Simulation summary

crystal, symmetry, system, method, remark, result
the fcc Rh(111) / fcc Ir(111) junction, -, "listed from the bottom up, strained by up to 0.6%, close-packed rows parallel", DFT-PBEsol, the same calculation in r2SCAN missed its lab check; an idealized interface, "Rh/Ir work of adhesion, Rh lower and Ir upper 5.18 J m⁻²"
gaseous CuCl(NH2), -, name: amidochlorocopper, binary-encounter-Bethe (BEB) theory on Hartree-Fock orbitals with an ωB97M-V threshold, not checked against measurements; its ionization threshold is unsure; Hartree-Fock's electronic state may differ from DFT's, total electron-impact ionization cross section at 70 eV 8.45 Å²; total electron-impact ionization cross section at 100 eV 8.56 Å²; total electron-impact ionization cross section at 200 eV 7.44 Å²; total electron-impact ionization cross section at 500 eV 4.86 Å²; total electron-impact ionization cross section at 1000 eV 3.11 Å²
Pbcn-phase ZrO2 with Sn substituting 25% of the cations, -, "zero pressure, one Zr24Sn8O64 SQS", r²SCAN+rVV10, -, ECN(Sn) 5.9; mean bond distance of Sn to its bonded neighbours 2.069 angstrom; ECN(Zr) 5.8; mean bond distance of Zr to its bonded neighbours 2.095 angstrom; ECN(O) 2.9; mean bond distance of O to its bonded neighbours 2.088 angstrom
amorphous SiO2 with 1.4 free OH per nm², -, "one impact of a neutral 50 eV Ar atom, incident at 30° from the normal, on a line that passes 1.84 Å from O 1.0 Å below the top and 1.53 Å from O 2.8 Å below the top, slab at 0 K, at the moment of the greatest force on the projectile", r²SCAN molecular dynamics, "the slab is thin for this impact; one trajectory, not a mean; a learned potential made the glass", projectile depth below the topmost host atom (negative if above) 7.64 angstrom
a free-standing (100) film of 8 cation layers cut from polar orthorhombic (Pca21) HfO2, -, "polar axis c, with 2 H2O taken up on each face per 25 Å² cell", PBEsol on r²SCAN+rVV10 geometries, the same calculation in r2SCAN+rVV10 missed its lab check, "surface energy γ (mean of both faces, relative to the crystal and free H2O at 0 K) -0.17 J m⁻²; total-energy change on adsorption per H2O added to the pristine slab (negative if stabilizing) -1.429 eV"
"monoclinic (P21/c) HfO2 with Y on 12.5% of the cation sites, Ce on 6.25% of the cation sites and compensating vacancies on 3.12% of the O sites", -, "stress-free, one quasi-random Hf26Y4Ce2O62 cell", r²SCAN+rVV10, -, mass density 9.137 g/cm3; effective polar-mode frequency 325 1/cm
W, Im-3m, substitutional nickel dopant, DFT-r2SCAN, -, q_Bader(Ni) -0.32 e; Ni magnetic moment 0.0 μ_B; relaxation volume -3.7 Å^3; closest Ni-W contact 2.74 angstrom
hydroxylated bixbyite-phase In2O3(111) with 3.4 × 10¹⁴ bridging OH per cm², -, "band of the In-O stretch of OH bonded to Hf and In (mixed with the skeletal bend at Hf bonded to three Cl and two O; skeletal bend at OH bonded to three In; one mode per cell) at the reacting site after the step O-H* + HfCl4 → O-HfCl3* + HCl, in-plane cell area of 1.8 nm²", DFT-PBEsol, the product may have lower forms, mean length of the bonds involved in the stretch 2.180 angstrom
"Ru(0001), with a quarter layer of O in hcp hollows (2×2), after adsorbing 11.9 Cl per nm²", -, 1.01 nm² cell, RPBE//r²SCAN+rVV10, "a rebuilt layer, which a real surface needn't reach; r2SCAN+rVV10 missed its lab check on level shifts", WF 6.25 eV; ΔΦ relative to the unmodified surface 1.25 eV
gas-phase reaction Si(NEtMe)(OMe)3 → Si(NHMe)(OMe)3 + C2H4, -, -, transition-state theory on r²SCAN-D4//PBE0-D3(BJ), not checked against measurements, log10 k_uni (s⁻¹) in the high-pressure limit at 200 °C -17.9; log10 k_uni (s⁻¹) in the high-pressure limit at 300 °C -12.5; log10 k_uni (s⁻¹) in the high-pressure limit at 400 °C -8.6
gaseous GeF4(OMe2)⁻, -, "doublet, in loosely held pieces, anion of: (dimethyl ether)tetrafluorogermanium", ωB97X-D3(BJ), -, Ge partial atomic charge (Hirshfeld) 0.36 e; lowest Hirshfeld partial charge on any F atom -0.35 e; most positive stockholder (Hirshfeld) charge of any F atom -0.29 e; Hirshfeld spin population on the Ge atom 0.62; minimum stockholder (Hirshfeld) spin population at an individual F atom 0.04; maximum Hirshfeld spin population on a single F atom 0.15
amorphous Ga2O3, -, "O atom (neighbours Ga at 1.86 Å (which has 4 O), Ga at 1.93 Å (5 O), Ga at 2.02 Å (5 O); 2.68 Å from the defect) at an O vacancy holding one H (charge 0; as H on metal; the missing O was bonded to 3 Ga; nearest metals Ga at 1.4 Å, Ga at 1.8 Å, Ga at 2.6 Å, Ga at 3.4 Å and Ga at 3.5 Å)", HSE06 on r²SCAN geometries, not checked against measurements; a learned potential made the glass; this form is never the stable one in HSE06, one-third of the trace of the ¹⁷O hyperfine tensor -85.0 MHz; principal ¹⁷O HFCC (smallest in magnitude) -61.0 MHz; principal value of A(¹⁷O) with the second-largest magnitude -62.0 MHz; principal ¹⁷O HFCC (largest in magnitude) -131 MHz